Computed values

| Formula | Case | Method | Remark | ⁵¹V HFC tensor eigenvalue with the smallest absolute value [MHz] | A(⁵¹V) principal value (second largest in magnitude) [MHz] | ⁵¹V principal hyperfine parameter A$_{ii}$ of greatest magnitude [MHz] | Core part of the ⁵¹V Fermi-contact hyperfine constant A$_{FC}$ [MHz] |
|---|---|---|---|---|---|---|---|
| β-Ga$_{2}$O$_{3}$ | vanadium-on-Ga substitution, charge +1, spin 1/2, on the Ga site with 6 O at a mean 2.00 Å, about Cs symmetry, nucleus: V with 6 O at 1.87 to 2.07 Å, part of the defect and with the most spin | HSE06 | transition-metal guests' couplings missed their lab check; the orbital term is left out, and may be large | 29.8 | -33.8 | -330 | -254 |